Relaxed structures from a DFT study of an As vacancy near the interface of Al2O3 on As-terminated In0.5Ga0.5As(001)

They can include metastable forms and reference structures, such as a clean host or a free molecule. Learned potentials proposed many of the starting structures, and made any amorphous part.

A periodic cell (Al116As111Ga48H8In48O162, charge -1), relaxed in HSE06:
493
Lattice="11.849 11.7451 0 -11.849 11.7451 0 -0.5169 -0.4714 31.2563" pbc="T T T"
As 4.169 4.755 0.217
As -10.973 12.416 0.241
As 0.941 12.501 0.214
As 7.949 13.789 0.208
As -3.891 13.859 0.173
As 4.159 16.474 0.189
As -3.719 19.504 0.234
As -3.739 7.756 0.295
H 5.27 5.791 0.39
As -1.197 16.593 0.356
H 5.263 17.503 0.375
As -1.22 4.868 0.484
As 0.674 18.258 0.461
As 0.65 6.532 0.582
As -8.4 9.35 0.614
As 3.44 9.352 0.643
As -2.252 9.709 0.646
As 9.616 9.71 0.611
In 5.786 8.736 1.533
In -0.049 14.523 1.542
In -0.051 2.746 1.564
In -6.077 8.741 1.558
Ga -9.2 11.469 1.614
Ga 2.657 11.491 1.612
Ga 8.535 11.748 1.747
Ga -3.322 11.776 1.733
In -6.103 14.692 1.652
In 5.731 14.691 1.655
Ga -2.838 17.688 1.835
Ga 2.639 5.738 1.925
Ga -2.862 5.951 1.932
In -0.176 8.644 1.934
Ga 2.63 17.48 1.882
In -0.138 20.369 1.852
As -7.727 13.072 2.992
As 4.126 13.07 3.007
As -4.479 4.4 3.127
As 10.087 13.134 3.117
As -1.763 13.161 3.094
As -4.459 16.166 3.095
As 4.201 7.217 3.187
As -4.604 10.199 3.193
As 7.253 10.172 3.192
As 4.186 18.951 3.177
As 1.429 4.109 3.288
As 1.397 10.161 3.317
As 1.419 15.876 3.272
As 1.397 21.872 3.307
As -1.698 19.045 3.48
As -1.721 7.318 3.558
In -6.194 11.685 4.636
In 5.666 11.668 4.634
Ga -3.156 14.593 4.588
Ga 8.696 14.573 4.604
In 5.729 5.729 4.686
Ga 2.811 8.654 4.693
In -0.267 11.649 4.666
In 11.597 11.62 4.673
Ga -8.988 14.473 4.688
Ga 2.846 14.483 4.674
In 5.708 17.473 4.692
Ga 2.806 20.386 4.696
In -0.118 5.646 4.766
Ga -3.218 8.786 4.793
Ga 8.66 8.75 4.763
In -0.127 17.404 4.756
As -7.714 10.17 6.142
As 4.144 10.165 6.148
As -10.417 13.034 6.129
As -4.529 13.118 6.08
As 1.415 13.058 6.124
As 7.325 13.094 6.089
As -1.808 4.24 6.162
As 4.19 4.217 6.162
As -4.574 7.235 6.165
As 1.46 7.181 6.171
As -1.806 10.215 6.207
As 10.049 10.182 6.203
As -1.813 15.995 6.157
As 4.17 15.958 6.161
As 1.448 18.924 6.176
As -4.55 18.969 6.163
In -0.158 2.78 7.602
Ga 2.81 5.705 7.623
Ga -3.168 5.765 7.607
In -0.175 8.675 7.601
In 5.733 8.7 7.648
Ga 2.762 11.601 7.624
Ga -3.175 11.681 7.624
Ga 8.682 11.65 7.627
In -0.173 14.542 7.608
In 5.763 14.518 7.642
Ga 2.792 17.445 7.62
Ga -3.163 17.503 7.628
In -0.177 20.407 7.628
In -6.133 8.715 7.651
Ga -9.076 11.592 7.653
In -6.075 14.529 7.661
As -4.519 4.291 9.081
As 1.425 4.258 9.079
As -1.788 7.223 9.074
As 4.159 7.178 9.084
As -10.436 10.123 9.114
As 1.414 10.134 9.09
As -4.514 10.191 9.088
As 7.345 10.166 9.102
As -7.688 13.062 9.117
As -1.784 13.103 9.087
As 4.147 13.051 9.098
As 10.087 13.076 9.075
As -4.513 16.038 9.119
As 1.402 16.02 9.091
As 4.134 18.932 9.069
As -1.791 18.956 9.106
Ga -3.126 2.819 10.512
In -0.204 5.721 10.53
Ga 2.784 8.635 10.544
In -0.189 11.616 10.543
Ga 2.777 14.542 10.54
In -0.171 -0.126 10.579
Ga 2.789 2.8 10.578
In 5.713 5.728 10.615
Ga -3.14 8.722 10.556
Ga 8.713 8.707 10.601
In -6.077 11.624 10.62
In 5.75 11.6 10.598
Ga -3.13 14.572 10.57
In -0.209 17.472 10.582
In 5.709 17.484 10.562
Ga 2.774 20.358 10.567
As -1.761 4.222 12.009
As -4.537 7.231 11.986
As 1.384 7.183 11.989
As -7.645 10.048 11.99
As 4.205 10.039 12.012
As -1.758 10.175 12.049
As -10.436 13.109 12.033
As 1.381 13.118 12.005
As 7.366 13.134 11.991
As 4.133 15.989 12.039
As -4.533 18.963 12.044
As 4.136 4.243 12.103
As 10.102 10.171 12.072
As -4.504 13.164 12.069
As -1.753 15.967 12.078
As 1.362 18.944 12.054
Ga 2.803 11.58 13.311
Ga -3.177 5.716 13.372
Ga -9.003 11.56 13.36
Ga 2.667 5.696 13.51
In -0.165 8.655 13.493
Ga -3.081 11.73 13.496
Ga 8.77 11.745 13.492
In 5.802 14.571 13.511
Ga 2.683 17.403 13.477
Ga -3.165 17.465 13.461
In -0.18 2.812 13.586
In -6.077 8.64 13.583
In 5.771 8.629 13.646
In -0.166 14.527 13.628
In -0.155 20.468 13.6
In -6.113 14.551 13.654
As -1.857 7.136 14.845
As 1.454 10.224 14.833
As 4.161 12.993 14.782
As 7.46 10.246 14.917
As -10.373 10.303 14.932
As -4.421 10.256 14.897
As -7.766 12.965 14.932
As 4.057 18.826 14.906
As -1.855 18.931 14.916
As -4.522 4.404 15.004
As 4.051 7.089 15.004
As -1.649 1.288 15.128
As 1.403 4.245 15.112
As 1.405 15.987 15.147
As -4.513 16.129 15.083
As -1.714 13.066 15.175
Ga -3.111 2.885 16.336
Ga -8.942 8.795 16.258
Ga -3.03 8.758 16.287
Ga 2.868 8.84 16.322
In 5.645 11.52 16.335
In -0.301 5.762 16.432
Ga 8.896 8.848 16.439
In -6.158 11.522 16.418
Ga 2.8 14.26 16.406
Ga -9.51 13.983 16.523
Ga -3.151 14.643 16.52
In 5.551 17.419 16.542
In -0.283 17.569 16.483
In -0.064 11.492 16.61
In 5.621 5.709 16.661
In -11.611 11.825 16.84
As -5.208 7.905 17.477
As 0.752 7.951 17.487
As 6.598 8.035 17.526
As 0.838 19.72 17.526
As -7.498 15.167 17.63
H 8.446 12.073 17.663
As 7.343 13.115 17.68
As -7.096 9.478 17.831
As 2.156 12.307 17.767
As 4.605 15.222 17.762
As -1.183 9.44 17.907
As 4.688 9.649 17.919
H -3.452 12.089 17.926
As -4.541 13.143 17.903
As -1.02 21.303 17.949
As -1.838 4.51 18.247
As -1.821 16.264 18.228
H 1.059 7.634 18.937
H 1.213 19.365 18.952
Al 2.99 3.943 19.434
Al 3.042 15.706 19.421
Al -7.205 13.64 19.631
O -2.184 11.46 19.743
O 9.561 11.507 19.714
O 1.44 16.401 19.739
O 1.404 4.623 19.844
O -4.935 5.885 19.847
O -7.172 11.964 19.842
Al -0.138 15.484 19.843
O -4.96 17.64 19.827
O 0.066 1.96 19.95
Al -0.175 3.76 19.873
Al -4.9 7.827 19.882
Al 6.901 7.828 19.911
O 0.036 13.7 19.918
Al -3.187 17.485 19.907
Al -3.179 5.691 19.985
O -4.865 9.599 20.147
Al 1.617 12.802 20.053
Al 7.469 13.476 20.085
O 6.914 9.581 20.242
Al -1.457 1.094 20.326
O 4.476 12.114 20.329
O -8.916 14.048 20.252
O -3.054 7.467 20.41
O -3.089 19.243 20.418
O -2.728 2.362 20.472
Al -3.487 10.663 20.497
Al 8.288 10.653 20.468
Al 5.557 10.79 20.532
Al -1.396 12.778 20.459
Al -4.385 13.522 20.485
O -2.656 14.054 20.493
O 3.86 16.924 20.534
O 3.789 5.139 20.581
Al -6.173 10.801 20.567
Al 4.541 13.731 20.73
O 2.777 14.268 20.677
O -5.935 14.45 20.67
O 6.154 14.534 20.704
Al 5.455 5.721 20.835
O 7.09 11.91 20.849
Al -10.31 13.073 20.814
Al -6.341 5.748 20.888
O -4.699 11.86 21.014
Al 2.167 17.588 21.017
Al 2.119 5.807 21.092
O -6.368 7.519 21.085
O 5.428 7.476 21.102
O -10.743 11.471 21.238
O 1.152 11.651 21.262
O 2.612 7.493 21.412
O 2.64 19.27 21.411
O -3.054 16.668 21.504
O -3.063 4.935 21.629
O 0.348 6.411 21.585
Al -1.996 8.259 21.646
O -0.65 15.544 21.597
O 0.425 18.07 21.591
O -0.683 3.817 21.658
Al -2.111 20.004 21.745
O -0.306 8.925 21.797
O -2.711 9.874 21.873
O 9.123 9.944 21.888
O -0.372 20.524 21.926
Al -2.513 3.275 22.031
Al -7.692 8.332 21.978
Al 4.121 8.301 22.006
O 4.688 10.019 21.971
O -7.135 10.088 21.971
Al -2.479 15.053 21.968
O -1.352 0.884 22.152
O -1.314 12.487 22.249
Al 1.064 7.891 22.339
Al 0.635 10.437 22.337
O -5.618 16.81 22.345
Al 0.604 22.029 22.35
O 1.35 2.184 22.417
O -5.565 5.104 22.41
O -4.151 14.24 22.412
Al -5.855 15.007 22.401
Al 1.07 19.514 22.423
O 4.47 14.387 22.485
Al 6.235 15.042 22.458
O 2.075 16.509 22.474
O 1.899 4.788 22.603
Al 0.276 16.66 22.612
Al 0.11 5.079 22.662
O 7.846 14.231 22.691
Al 2.757 14.922 22.66
O -7.545 14.596 22.827
Al -3.941 17.496 22.794
Al -3.885 5.901 22.924
Al 2.644 3.261 22.957
O -2.523 7.172 22.99
O 1.92 9.424 22.983
Al 9.771 11.164 22.97
O -2.833 18.904 22.998
Al -0.293 1.992 23.092
O -9.967 9.339 23.064
Al -2.113 10.89 23.19
Al -0.428 13.635 23.285
O 1.249 14.235 23.263
Al 4.772 10.955 23.534
Al -7.054 10.994 23.565
O -1.664 2.972 23.717
O -7.71 7.725 23.686
O 4.019 7.709 23.722
O -5.955 12.52 23.696
O -1.812 14.711 23.65
O -0.526 22.525 23.712
O -0.44 10.748 23.801
O 5.895 12.445 23.755
O 8.475 11.658 24.013
O -3.376 11.833 23.967
Al 7.476 13.145 24.041
Al -4.378 13.313 23.96
O 1.142 7.376 24.059
O 3.531 12.264 24.082
O 1.284 18.94 24.101
O -4.73 7.077 24.189
O -8.301 12.267 24.197
O 6.079 9.927 24.306
O -5.702 10.05 24.341
O -5.591 14.886 24.309
O 6.147 14.861 24.31
O -3.507 16.539 24.254
O -0.362 16.845 24.269
O -3.511 4.846 24.387
O -0.426 5.192 24.379
Al -7.176 13.668 24.408
Al 4.647 13.672 24.404
Al -9.249 8.517 24.547
Al 2.517 8.621 24.533
O -2.796 9.493 24.483
O -4.939 18.443 24.512
O 0.363 1.403 24.645
Al -3.033 7.771 24.601
O 3.254 15.041 24.58
Al -6.424 7.174 24.749
Al -3.187 19.193 24.746
O 2.742 3.273 24.771
O 8.9 9.127 24.811
O -8.066 9.947 24.828
O 3.724 9.981 24.821
Al -1.889 4.264 24.933
Al 5.187 7.079 24.86
Al 7.684 10.284 24.899
Al -4.124 10.513 24.919
Al -1.896 16.079 24.872
O 0.016 13.181 24.955
Al -5.212 16.534 24.999
Al -5.147 4.6 25.086
O 4.869 5.351 25.223
Al -11.896 11.531 25.224
Al 1.557 14.179 25.151
O 5.156 17.215 25.226
Al 0.671 6.287 25.348
Al 0.876 17.683 25.333
Al -0.122 11.507 25.362
Al 1.5 2.298 25.644
Al 3.007 11.472 25.644
Al -8.794 11.397 25.706
O -3.966 13.426 25.774
O 7.907 13.376 25.809
Al 3.648 16.347 25.779
Al 3.403 4.575 25.875
Al 5.266 9.828 25.946
O -10.503 10.726 25.86
O 1.346 10.751 25.907
O 2.558 17.656 25.939
O -2.214 18.394 25.933
O 2.249 5.83 26.006
O -2.291 7.059 25.96
Al -6.489 9.831 25.957
O 2.452 13.077 26.245
O 4.941 13.698 26.232
O -6.979 13.862 26.223
O 1.031 15.52 26.171
O -6.494 8.075 26.287
O 5.198 8.071 26.324
O 2.161 8.411 26.283
O 2.252 20.187 26.298
O -1.508 11.854 26.45
O 10.51 11.97 26.382
O -1.985 15.214 26.411
O -2.055 3.478 26.496
O 6.999 10.26 26.536
O -9.37 12.905 26.521
Al -2.35 1.697 26.647
O 0.689 3.417 26.59
O -4.697 10.223 26.555
Al -2.353 13.449 26.568
Al -5.313 14.206 26.641
Al 6.549 14.064 26.739
O 6.817 15.83 26.743
O -5.044 15.969 26.663
O -7.366 11.092 26.857
O 4.367 11.093 26.858
O 0.344 18.415 26.879
O 0.191 6.811 26.967
Al -1.244 19.223 27.158
O -0.714 20.958 27.157
Al -1.397 7.649 27.336
O -0.735 9.316 27.286
Al 1.106 9.572 27.318
Al 1.122 21.274 27.286
O 3.54 15.597 27.422
Al 2.174 18.729 27.446
O 3.372 3.835 27.519
Al 2.042 6.99 27.507
Al 3.508 13.78 27.505
Al -8.346 13.776 27.668
Al 10.655 10.824 27.833
Al 1.121 15.426 27.93
Al -6.636 7.616 28.028
Al -1.201 10.91 27.967
Al 5.129 7.623 28.065
Al 7.679 9.993 28.144
O 3.752 6.522 28.237
Al -4.103 10.01 28.214
O 3.851 18.271 28.247
Al 1.031 3.599 28.254
Al -5.099 4.854 28.334
O -3.358 8.447 28.329
O 8.4 8.439 28.264
O -11.376 11.07 28.34
O 0.487 11.183 28.344
O -2.483 13.711 28.34
O -4.963 13.801 28.304
Al -2.164 15.49 28.261
Al -5.119 16.64 28.29
O -2.479 1.925 28.407
Al -2.188 3.703 28.365
O -5.248 6.596 28.425
O 6.527 6.616 28.433
O 6.897 13.739 28.396
O 9.047 11.12 28.495
O 1.756 8.493 28.643
Al -7.064 11.186 28.629
Al 4.748 11.201 28.617
O 1.859 13.9 28.575
O -0.489 15.868 28.617
O 1.779 20.182 28.621
O -2.788 11.146 28.674
O -3.407 16.693 28.709
O 1.708 17.024 28.682
O 1.877 2.101 28.811
O -3.413 4.907 28.794
O 1.601 5.296 28.801
O -7.132 9.15 28.765
O 4.666 9.169 28.794
O -1.493 18.511 28.788
O -0.573 4.091 28.887
O -1.551 6.763 28.902
O -7.338 13.051 28.928
O 4.461 13.077 28.866
Al 3.567 4.908 29.009
O 6.562 11.136 28.973
O -5.266 11.153 28.963
Al 3.622 16.628 28.955
Al -3.43 6.86 29.146
Al -3.87 12.578 29.12
O -6.443 15.848 29.147
Al -3.4 18.619 29.065
O -8.851 11.022 29.162
O 2.983 11.068 29.199
Al 7.979 12.502 29.162
O 5.431 15.832 29.196
Al 1.567 12.237 29.339
Al -0.073 17.488 29.306
Al -10.308 12.127 29.38
Al -0.158 5.75 29.456
Al -8.788 9.261 29.556
Al 3.027 9.312 29.595
Al -6.121 14.123 29.643
Al 5.677 14.087 29.673
H 9.492 9.479 30.432
H -2.338 9.433 30.473
